Computed values

| Formula | Symmetry | System | experimental value | Theory | Remark | Result |
|---|---|---|---|---|---|---|
| RuHfI6 | P-31m, trigonal | - | - | rev-vdW-DF2 | without LO-TO splitting | maximum zone-center phonon frequency (no LO-TO splitting) 199 cm⁻¹ |
| C3H3BrN2O3 | P2_1/m, monoclinic | - | - | rVV10 | - | computed band-gap energy 2.87 eV |
| Nb2Sn | P63/mmc | - | - | PBEsol | - | density of states N(E) averaged over approximately E_F ± 0.2 eV 0.971 states/eV per atom |
| ordered BaIn2.5Al1.5 | P-4m2, tetragonal | at 1 GPa | - | mTASK | doubtful | density of states N(E) averaged over approximately E_F ± 0.2 eV 0.222 states/eV per atom |
| MgNa2SnSe4 | I-4 | - | - | LDA | - | directionally averaged hole effective mass (harmonic mean) 0.505 mₑ |
| GaPt3Y4 | Pmm2, orthorhombic | - | - | r2SCAN | - | distance from Ga to its farthest first-shell neighbor 3.109 angstrom |
| LaBaS2F | P4/nmm, tetragonal | - | - | PET-MAD-S 1.6+D3(BJ) (machine-learned potential) | - | softest optical mode frequency at q = 0 (negative if unstable) 23.61 cm⁻¹ |
| TaSiC2 | P3m1, trigonal | +0.8% biaxial strain in the (0001) plane | - | PET-MAD-S 1.6 (machine-learned potential) | - | volume per atom 12.4 Å³ per atom |
| MgZnO2 | I-42d | -0.75% biaxial strain in the (001) plane | - | LDA | - | volume per atom 11.5 Å³ per atom |
| Al2CaSb | P4/mmm, tetragonal | - | - | r2SCAN+SOC | - | computed band-gap energy 0.00 eV |
| ordered Mg0.5Zn1.5LaAl2 | P-4m2, tetragonal | - | - | LDA | - | computed band-gap energy 0.00 eV |
| CS14 | R-3m, rhombohedral | at 1.5 GPa | - | DD-RSH-CAM | - | computed band-gap energy 4.17 eV |
| Ga2ZnIr2Co2Fe | Fmm2, orthorhombic | - | - | MACE-MPA-0 (machine-learned potential) | - | bulk modulus B_0 193 GPa |
| PdLaAs | P-6m2, hexagonal | - | - | SOGGA | without LO-TO splitting | maximum zone-center phonon frequency (no LO-TO splitting) 221 cm⁻¹ |
| FeHf2Si | Cmcm, orthorhombic | - | - | r2SCAN | - | net magnetization 0.14 μB per atom |
| In2Ta3 | R-3m, rhombohedral | at 2 GPa | - | MVS | - | density of states N(E) averaged over approximately E_F ± 0.2 eV 0.546 states/eV per atom |
| InS | P6_3/mmc, hexagonal | at 2 GPa | InS (orthorhombic, Pnnm) at ambient pressure: band gap = 1.9 eV | HSE06+D3 | - | computed band-gap energy 1.80 eV |
| Ni4GeSi3 | P4mm | - | - | PBEsol | - | formation energy from the elements -0.46 eV per atom |
| Fe7Co3PdNi3 | P4mm | - | - | PET-OMat-S (machine-learned potential) | - | volume per atom 11.7 Å³ per atom |
| Pt2NiCuAl6 | P3m1 | - | - | optPBE-vdW | - | formation energy from the elements -0.71 eV per atom |
| C6H6O4 | P2_1, monoclinic | at 4 GPa | - | r2SCAN+D3(BJ)-ATM | - | average electron effective mass 1.80 mₑ |
| Al5GaSbAs5 | Pmm2, orthorhombic | +3% shear strain between [100] and [010] | - | HSE06 | - | computed E_g^dir 1.611 eV; directionally averaged hole effective mass (harmonic mean) 0.273 mₑ; total energy per atom referenced to zero strain 1.996 meV atom⁻¹; τ 0.906 GPa |
| ordered Hf0.5Zr0.5O2 | I4_1/a, tetragonal | +1% biaxial strain in the (001) plane, other dimensions held | - | PBEsol | - | total energy per atom referenced to zero strain 3.785 meV atom⁻¹; ⟨σ_∥⟩ (tension positive) 5.927 GPa |
| Er2SbSe | R-3m | on the lattice of Sc2SbSe | - | HSE06 | - | density of states N(E) averaged over approximately E_F ± 0.2 eV 0.285 states/eV per atom; degree of spin polarisation around E_F -0.83 %; max. atomic spin moment m_s 3.010 μB |
| Zn2PdIr2FeTi2 | P-4m2, tetragonal | - | - | TM | doubtful: the cell isn't fully relaxed | computed band-gap energy 0.00 eV |
| Ta5W3 | Im-3m | - | - | HSE06 | - | computed band-gap energy 0.00 eV |
| K3SF | Pm-3m, cubic | - | - | PBEsol | - | absorption edge at α = 10 μm⁻¹ 3.481 eV; reflectance at 589 nm 11.74 %; index of refraction n for 589 nm light 2.043; extinction coefficient at 589 nm 0.000; index of refraction n for 193 nm light 1.010; extinction coefficient at 193 nm 1.125 |
| V3W2 | C2/m | - | - | r2SCAN | - | density of states N(E) averaged over approximately E_F ± 0.2 eV 1.043 states/eV per atom; G_Hill 59.78 GPa; isotropic Young's modulus in the Voigt–Reuss–Hill (VRH) scheme 165.7 GPa; ν_H 0.386; longitudinal sound velocity v_l (polycrystalline) 5.151 km/s; polycrystalline transverse sound velocity 2.223 km/s |
| AlNi4 | I4/m, tetragonal | - | - | PET-OMat-S (machine-learned potential) | - | G_Hill 79.40 GPa; isotropic Young's modulus in the Voigt–Reuss–Hill (VRH) scheme 208.7 GPa; elastic stiffness coefficient c11 272.4 GPa; elastic stiffness coefficient c12 133.6 GPa; elastic stiffness coefficient c13 154.9 GPa; elastic stiffness coefficient c33 251.1 GPa |
| NiPtFe3Mn3 | P4mm, tetragonal | - | - | PET-OMat-S (machine-learned potential) | - | elastic stiffness coefficient c44 113.3 GPa; ν_H 0.076; longitudinal sound velocity v_l (polycrystalline) 4.030 km/s; polycrystalline transverse sound velocity 2.731 km/s; elastic Debye temperature θ_D 388.6 K |
| Cs2LiYI6 | Fm-3m | - | - | TASK | doubtful | directionally averaged hole effective mass (harmonic mean) 1.045 mₑ |
| GaNi2Fe | I4/mmm, tetragonal | on the lattice of FePt2Ga | - | PBEsol | - | density of states N(E) averaged over approximately E_F ± 0.2 eV 1.071 states/eV per atom; average Fermi velocity 2.403 10⁵ m/s; degree of spin polarisation around E_F -55.34 %; max. atomic spin moment m_s 2.925 μB; MAE per atom (> 0 for easy axis) 0.019 meV atom⁻¹; K_u 0.224 MJ/m³ |